Computed values

compound  space group  method  average volume per atom [Å³/atom]
Re3WTe2S2Se4  Pm  rev-vdW-DF2  21.2